First-principles data

RuAu (P-3m1) / r2SCAN+SOC / near-Fermi-level density of states (DOS, window half-width ≈ 0.2 eV): 0.756 states/eV per atom / average vF: 4.820 10⁵ m/s
Hf₂ZrCN₂ (P3m1), [11-20] axis strained by +3%, remaining dimensions unchanged / r2SCAN meta-GGA / near-Fermi-level density of states (DOS, window half-width ≈ 0.2 eV): 0.262 states/eV per atom / elastic strain energy: 15.73 meV atom⁻¹ / uniaxial tensile stress (negative in compression): 13.47 GPa
Au₂AgSn (P4/mmm) / WC / near-Fermi-level density of states (DOS, window half-width ≈ 0.2 eV): 0.278 states/eV per atom / average vF: 10.03 10⁵ m/s
WAg (P4/nmm) / DFT-LDA / near-Fermi-level density of states (DOS, window half-width ≈ 0.2 eV): 0.384 states/eV per atom
Ti₂ZrN₃ (I4/mmm) / r2SCAN meta-GGA / near-Fermi-level density of states (DOS, window half-width ≈ 0.2 eV): 0.371 states/eV per atom / GH: 173.3 GPa / Hill-averaged Young's modulus: 428.5 GPa / elastic stiffness coefficient c11: 512.1 GPa / elastic stiffness coefficient c12: 199.4 GPa / elastic stiffness coefficient c13: 121.0 GPa
MgPtPdGa (Pmmm) / SCAN / near-Fermi-level density of states (DOS, window half-width ≈ 0.2 eV): 0.281 states/eV per atom / average vF: 8.777 10⁵ m/s
LuIr (P6₃/mmc), uniaxial strain ∥ [0001]: +2.4% / r2SCAN meta-GGA / near-Fermi-level density of states (DOS, window half-width ≈ 0.2 eV): 0.879 states/eV per atom / average vF: 3.307 10⁵ m/s / elastic strain energy: 2.279 meV atom⁻¹ / uniaxial tensile stress (negative in compression): 1.526 GPa
YIn₃ (P6₃/mmc) / rVV10 (remark: doubtful) / near-Fermi-level density of states (DOS, window half-width ≈ 0.2 eV): 0.447 states/eV per atom
Ni₂Cu₂Al (I4/mmm), biaxially strained by -1% in the (001) plane / OFR2 / near-Fermi-level density of states (DOS, window half-width ≈ 0.2 eV): 0.423 states/eV per atom
RuNi₃Si₂ (P4mm) / DFT-LDA / near-Fermi-level density of states (DOS, window half-width ≈ 0.2 eV): 0.581 states/eV per atom
Ta2Nb7 (C2/m), -1% biaxial strain in the (100) plane / DFT (PBEsol) / near-Fermi-level density of states (DOS, window half-width ≈ 0.2 eV): 1.448 states/eV per atom / elastic strain energy: 1.818 meV atom⁻¹ / mean in-plane stress σ∥ (positive = tensile): -1.657 GPa
MgRhAl (P-62m) / TM / near-Fermi-level density of states (DOS, window half-width ≈ 0.2 eV): 0.373 states/eV per atom
NbCr2C2 (R-3m), -0.75% uniaxial strain along [1-100] / r2SCAN meta-GGA / near-Fermi-level density of states (DOS, window half-width ≈ 0.2 eV): 0.894 states/eV per atom / elastic strain energy: 0.685 meV atom⁻¹ / uniaxial tensile stress (negative in compression): -2.992 GPa
D03 Cu₃Al, uniaxial strain ∥ [111]: -0.75% / r2SCAN meta-GGA / near-Fermi-level density of states (DOS, window half-width ≈ 0.2 eV): 0.255 states/eV per atom / average vF: 12.22 10⁵ m/s / elastic strain energy: 0.614 meV atom⁻¹ / uniaxial tensile stress (negative in compression): -2.241 GPa
WMoIrPt (Pmmm) / HSE06 hybrid DFT / near-Fermi-level density of states (DOS, window half-width ≈ 0.2 eV): 0.406 states/eV per atom / average vF: 6.399 10⁵ m/s
Nb₃CN₂ (Amm2) / TM / near-Fermi-level density of states (DOS, window half-width ≈ 0.2 eV): 0.248 states/eV per atom
Ta₂Mo₂CN (Imm2) / optB88-vdW / near-Fermi-level density of states (DOS, window half-width ≈ 0.2 eV): 0.460 states/eV per atom
Sn₂Si₂CGe₃ (Pmm2) / r2SCAN meta-GGA / near-Fermi-level density of states (DOS, window half-width ≈ 0.2 eV): 0.111 states/eV per atom / GH: 48.50 GPa / Hill-averaged Young's modulus: 121.2 GPa / Poisson's ratio (Voigt–Reuss–Hill average): 0.249 / calculated Vickers hardness (empirical relation): 7.323 GPa / aggregate compressional wave velocity VP: 5.341 km/s
Mn₃Si (trimanganese silicide) (Fm-3m), [001] axis strained by -3.6%, remaining dimensions unchanged / MN15-L / near-Fermi-level density of states (DOS, window half-width ≈ 0.2 eV): 0.646 states/eV per atom / average vF: 2.297 10⁵ m/s / spin polarization around the Fermi energy: 43.98 % / largest local magnetic moment (spin contribution): 2.847 μ_B; vs measured: unstrained Mn3Si (DO3, Fm-3m): ordered moment = 0.19 μB (for Mn, A,C site)
Hf₂TiSi₆ (C222) / HSE06 hybrid DFT / near-Fermi-level density of states (DOS, window half-width ≈ 0.2 eV): 0.308 states/eV per atom
Na2NiZnO4 (P2/m), +1.2% uniaxial strain along [100] / r2SCAN meta-GGA / near-Fermi-level density of states (DOS, window half-width ≈ 0.2 eV): 0.252 states/eV per atom / elastic strain energy: 0.843 meV atom⁻¹ / uniaxial tensile stress (negative in compression): 2.312 GPa
BaSi2 (I41/amd) / r2SCAN-L / near-Fermi-level density of states (DOS, window half-width ≈ 0.2 eV): 0.331 states/eV per atom
VRuO₄ (Cmmm) / DFT (PBEsol) / near-Fermi-level density of states (DOS, window half-width ≈ 0.2 eV): 0.577 states/eV per atom / GH: 114.7 GPa / Hill-averaged Young's modulus: 301.9 GPa / Poisson's ratio (Voigt–Reuss–Hill average): 0.316 / aggregate compressional wave velocity VP: 8.387 km/s / polycrystalline shear wave velocity: 4.352 km/s
RuNi₅Sn₂ (I4/mmm) / DFT-LDA / near-Fermi-level density of states (DOS, window half-width ≈ 0.2 eV): 1.338 states/eV per atom / largest local magnetic moment (spin contribution): 0.000 μ_B
La₂Mn₂O₃S₂ (I4/mmm) / WC (remark: not the ground state) / near-Fermi-level density of states (DOS, window half-width ≈ 0.2 eV): 0.216 states/eV per atom / spin polarization around the Fermi energy: 41.02 % / largest local magnetic moment (spin contribution): 4.318 μ_B
TiAu₂Ga (P6₃/mmc) / DFT (PBEsol) / near-Fermi-level density of states (DOS, window half-width ≈ 0.2 eV): 0.691 states/eV per atom / GH: 42.77 GPa / Hill-averaged Young's modulus: 117.2 GPa / elastic stiffness coefficient c11: 210.0 GPa / elastic stiffness coefficient c12: 137.7 GPa / elastic stiffness coefficient c13: 103.3 GPa
GeSeS (P2/m), fixed SiSeS cell / r2SCAN+D3(BJ) / near-Fermi-level density of states (DOS, window half-width ≈ 0.2 eV): 0.091 states/eV per atom
β-molybdenum digermanide, shear strain of +3% between the [001] and [100] directions / r2SCAN meta-GGA / near-Fermi-level density of states (DOS, window half-width ≈ 0.2 eV): 0.162 states/eV per atom / average vF: 4.261 10⁵ m/s / elastic strain energy: 6.884 meV atom⁻¹ / τ: 4.825 GPa
Rh₃NiGa₂ (P2/m), fixed Rh₃PtGa₂ cell / DFT-LDA / near-Fermi-level density of states (DOS, window half-width ≈ 0.2 eV): 1.025 states/eV per atom / largest local magnetic moment (spin contribution): 0.000 μ_B
Sr₂PdGe (Amm2), fixed Ba₂PdGe cell / r2SCAN meta-GGA / near-Fermi-level density of states (DOS, window half-width ≈ 0.2 eV): 0.535 states/eV per atom / average vF: 3.818 10⁵ m/s / unscreened plasma energy averaged over polarisation directions: 2.768 eV / product of resistivity and electron mean free path, averaged over directions: 31.52 10⁻¹⁶ Ω m²
NbIr₅Al₄ (P4/mmm) / DFT-LDA / near-Fermi-level density of states (DOS, window half-width ≈ 0.2 eV): 0.204 states/eV per atom
TiCo₂Ga (Fm-3m), +4.5% biaxial (001) strain at constant perpendicular cell length / r2SCAN meta-GGA (remark: doubtful) / near-Fermi-level density of states (DOS, window half-width ≈ 0.2 eV): 0.454 states/eV per atom / average vF: 3.540 10⁵ m/s / spin polarization around the Fermi energy: 37.25 % / largest local magnetic moment (spin contribution): 0.960 μ_B / elastic strain energy: 58.18 meV atom⁻¹ / mean in-plane stress σ∥ (positive = tensile): 15.15 GPa